First-principles data

Compound	Symmetry	System	Theory	Remark	Result
orthorhombic nickel monosilicide	Pnma	suspended (001)-oriented film, 0.56 nm in thickness,, 8-atomic-layer slab, Si-terminated on both sides, unrelaxed spacing of 0.59 Å to the subsurface Ni layer	PBEsol on rescaled r2SCAN geometries	not checked against measurements	energy ΔE above the bulk crystalline phase (T = 0 K) 0.565 eV atom⁻¹; excess energy per unit nominal surface area at 0 K 2.13 J m-2
ion-pair production in the gas phase (e + CFClBr → CFCl⁺ + Br⁻ + e)	-	-	r2SCAN-D4//ωB97X-D3(BJ)	not checked against measurements	thermochemical reaction threshold ΔE(0 K) 8.68 eV
clean NiAl(110) surface	-	F atom (in CF2; bonded to C; one of 2 alike) of reacted CF3 (split into CF2 (on Ni) and F (on Al)), surface concentration Γ = 1.08 nm⁻²	RPBE ΔSCF on r2SCAN+rVV10 geometries	not checked against measurements; other products may be lower	F 1s binding energy shift relative to F bonded to H in gas-phase HF (work function of the adsorbate-free surface added) -2.86 eV
wurtzite AlN alloyed with In at 8.33% of the cation sites	-	(0001) growth plane, -2% biaxial strain, one quasi-random Al<sub>44</sub>In<sub>4</sub>N<sub>48</sub> simulation cell, free of domain walls	r2SCAN	the same calculation in r2SCAN+rVV10 missed its lab check	effective d<sub>33</sub> of a film clamped by its substrate, along the film normal 2.51 pm/V
gas-phase dissociative electron attachment e⁻ + Al(vinyl)Cl → AlCl + C2H3⁻	-	-	ωB97M-V//ωB97X-D3(BJ)	not checked against measurements	thermochemical reaction threshold ΔE(0 K) 0.94 eV
La in place of Hf at the 180° domain wall on (010) in polar orthorhombic (Pca21) Hf0.5Zr0.5O2	-	with the tetragonal pattern kept and the polar layers in register, cations ordered in planes that alternate along c, at +1% biaxial strain across the polar axis, charge -1, defect at (0, 0, 0) of the non-polar parent's cell, one defect per 53 Å² of wall	LDA on r2SCAN+rVV10 geometries	not checked against measurements; uncorrected for its images' field, which can attract the wall	defect–domain-wall binding energy (positive = attractive) 0.193 eV; magnitude of the defect energy difference between the two domains 0.000 eV
gas-phase reaction NbO(OtBu)3 → NbO(OH)(OtBu)2 + Me2C=CH2	-	-	r2SCAN-D4//PBE0-D3(BJ)	not checked against measurements	ΔH_298K for the reaction 77.8 kJ mol⁻¹
ion-pair production in the gas phase (e + IrO<sub>2</sub>Cl → IrOCl⁺ + O⁻ + e)	-	-	r2SCAN-D4//ωB97X-D3(BJ)	not checked against measurements	thermochemical reaction threshold ΔE(0 K) 13.69 eV
gaseous SiEt3⁺	-	singlet, cation of: triethylsilicon	ωB97X-D3(BJ)	-	Si(center)–C(ligand) distance 1.830 angstrom; C–Si–C angle 120 °
α-cristobalite SiO2(101) with 2.4 OSiMe3 and 2.4 OH per nm²	-	Hf atom (bonded to 4 Br, and to O of the surface) of intact adsorbed HfBr4, coverage 0.61 per nm²	r2SCAN ΔSCF on r2SCAN+rVV10 geometries	not checked against measurements; one of several forms of this termination; less sure for a transition metal in a compound	Hf 4f7/2 CLS relative to Hf coordinated to 4 Br in an isolated HfBr<sub>4</sub> molecule -1.42 eV; initial-state term of ΔE<sub>B</sub>(Hf 4f7/2) relative to Hf attached to 4 Br in HfBr<sub>4</sub> gas -0.54 eV; Hf 4f7/2 final-state shift (screening part only) vs. Hf bonded to 4 Br in HfBr<sub>4</sub>(g) -0.88 eV
formation of SiCl<sub>3</sub>* and iPr-amd* from SiCl<sub>3</sub>N(C(CH<sub>3</sub>)(NCH(CH<sub>3</sub>)<sub>2</sub>))(CH(CH<sub>3</sub>)<sub>2</sub>)* on the CoSi(100) surface terminated by Co and Si atoms	-	iPr-amd: N,N'-diisopropylacetamidinate	harmonic transition-state theory on RPBE//rev-vdW-DF2	only an estimate, as no saddle converged; further bonds break past the saddle	log10 of the reverse rate constant in s⁻¹ at 300 °C, per site at unit coverages -20.0; log10 of the reaction probability per gas-surface collision at 300 °C -31.6
indium gallium oxide (amorphous, 1 In per 1 Ga)	-	O atom (bonded to 2 In and 1 Ga; 2.92 Å from the defect) at an O vacancy holding one H (charge -1; as H on metal; the missing O was bonded to 3 In; nearest metals In at 1.7 Å, In at 1.9 Å, In at 2.4 Å, Ga at 3.4 Å and In at 3.4 Å)	r2SCAN	such values missed their lab check; a learned potential made the glass; metals trap two of the electrons, and in HSE06 such forms are almost never as stable as charge +1; the sign means little, as η is near 1	NQCC C_Q for ¹⁷O -5.17 MHz; asymmetry η<sub>Q</sub> of the quadrupole coupling tensor 0.99
gas-phase dissociation PH(OMe) → P(OMe) + H	-	-	PBE0-D3(BJ)//ωB97X-D3(BJ)	not checked against measurements	ΔE<sub>diss</sub>(0 K) 3.04 eV
gaseous IrOCl	-	name: chlorooxoiridium	ωB97M-V//ωB97X-D3(BJ)	a ground state's spin is unsure	Ir 5d weight in the excess-electron MO of the relaxed anion 57 %; O 2p weight in the excess-electron MO of the relaxed anion 28 %; Cl 3p weight in the excess-electron MO of the relaxed anion 7 %; Ir 6s weight in the excess-electron MO of the relaxed anion 5 %; root-mean-square radius of the excess electron's orbital at the optimized anion geometry 1.5 angstrom
clean m-HfO<sub>2</sub>(-111)	-	etch step *Hf + *OH + HF(g) → *Hf-F + H2O(g) (HF turning OH into H2O; once the site has reacted with 1 HF), 1.31 nm² supercell	r2SCAN+rVV10	not checked against measurements	pre-reaction adsorption energy, negative for a bound state -0.80 eV; energy of reaction between the separated reactants and the separated products -0.35 eV; ΔE<sub>rxn</sub> (separated reactants → adsorbed products, before desorption) -1.20 eV; energy change on desorption of the gaseous product 0.85 eV
gaseous TeO2(OH)2	-	name: dihydroxodioxotellurium	ωB97X-D3(BJ)	-	shortest Te–O bond length (central atom to ligand) 1.764 angstrom; longest center-to-ligand Te–O distance 1.892 angstrom; smallest angle between two Te–O bonds at the same Te atom 99 °; largest ∠O–Te–O 128 °
orthorhombic (Pca2_1) Hf<sub>0.5</sub>Zr<sub>0.5</sub>O<sub>2</sub>(001) ferroelectric capacitor with W(110) electrodes at zero bias	-	4 cation planes thick, ordered alloy, bcc W strained to fit the film, abrupt single-domain model, polarization counted from cubic fluorite, at the interface that the polarization points toward	r2SCAN+rVV10	not checked against measurements	interplanar distance from the film's interfacial cation layer to the nearest electrode plane 2.54 angstrom; rumpling of the electrode's first atomic plane 0.33 angstrom; area-normalized Bader charge of the adjacent half-electrode -0.14 e/nm²; average Bader charge of the film's outermost O atoms -1.26 e; maximum height of the film's O atoms above its outermost cation plane 0.89 angstrom
orthorhombic (Pca2_1) Hf<sub>0.5</sub>Zr<sub>0.5</sub>O<sub>2</sub>(001) ferroelectric capacitor with Al(111) electrodes at zero bias	-	8 cation planes thick, ordered alloy, fcc Al strained to fit the film, abrupt single-domain model, polarization counted from cubic fluorite, at the interface that the polarization points toward	r2SCAN+rVV10	not checked against measurements; the electrode is strained by up to 6.9%	N<sub>contacts</sub>/A for Zr(film)–Al(electrode) 15.1 per nm²; shortest Zr(film)–Al(electrode) distance 2.96 angstrom; average Zr(film)–Al(electrode) bond length 3.09 angstrom
4-layer stack of BN in Ab Bc Ca Bc stacking	-	site order: bottom to top, uppercase = anion	rev-vdW-DF2	not checked against measurements	interplanar spacing across the van der Waals gap between layers 1 and 2 from the bottom 3.273 angstrom; interplanar spacing across the van der Waals gap between layers 2 and 3 from the bottom 3.262 angstrom; interplanar spacing across the van der Waals gap between layers 3 and 4 from the bottom 3.273 angstrom
an isolated pair of neutral Li and K atoms	-	lowest electronic state found, relative to the separate atoms	scalar-relativistic r2SCAN	not checked against measurements	interaction energy at a separation of 0.6 Å 117.2 eV; interaction energy at a separation of 0.7 Å 79.30 eV; interaction energy at a separation of 0.8 Å 55.19 eV; interaction energy at a separation of 0.9 Å 38.46 eV; interaction energy at a separation of 1 Å 26.57 eV; interaction energy at a separation of 1.1 Å 18.28 eV
am-InGaZnO<sub>4</sub>	-	O atom (neighbours Ga at 1.87 Å (which has 4 O), Zn at 2.07 Å (2 O), In at 2.16 Å (5 O), Zn at 2.17 Å (4 O); 3.56 Å from the defect) at an O vacancy holding one H (charge -1; as H on metal; the missing O was bonded to 1 Ga and 2 Zn; nearest metals Zn at 1.9 Å, Ga at 2.0 Å, Zn at 2.1 Å, Ga at 2.6 Å and Zn at 2.9 Å)	LAK ΔSCF on r2SCAN geometries	not checked against measurements; a learned potential made the glass; metals trap two of the electrons, and in HSE06 such forms are almost never as stable as charge +1; includes a lasting rearrangement of the glass; without the cell's charged background, about 0.2 eV higher per unit of positive charge	O 1s core-level binding energy shift relative to the O average in the defect-free film 0.41 eV
porous organosilicate glass (SiCOH) with two methyl groups to three Si (modelled as Si27C18O45H54)	-	reaction Si-CH3 + H2O → Si-OH + CH4 of one molecule with one Si-CH3 bond, at one 1.84 Å bond picked for a low transition state, with the attacked Si bonded to 3 O and 1 C, and the leaving C to 3 H and 1 Si at angles of 110°, 111° and 111° to the bond	PBE0-D3(BJ) on r2SCAN+rVV10 geometries	barely checked against measurements; the glass is a bond-switching model; probably about 0.2 eV too low, to judge by coupled cluster on molecules; includes a lasting rearrangement of the glass	E(TS) − E(free molecule) − E(empty glass) 1.71 eV
bare W(110)	-	reaction Si(OH)(OtBu)3 → Si(OH)(OtBu)2* + OtBu* (Si(OH)(OtBu)3 = tris(tert-butoxy)(hydroxy)silane), 1.13 nm² cell	r2SCAN+rVV10	crowded by its periodic images	Bader charge on the reacting W atom in the transition state 0.40 e; Bader charge on the reacting Si atom in the transition state 2.16 e; Bader charge on the reacting O atom in the transition state -1.28 e
the transition state of the gas-phase oxidative addition Ir(MeCp) + HI → IrH(MeCp)I	-	triplet path	ωB97X-D3(BJ)	-	magnitude of the imaginary wavenumber 787 1/cm; net Hirshfeld charge on the first reactant moiety -0.20 e; sum of atomic spin populations over the first reactant 1.77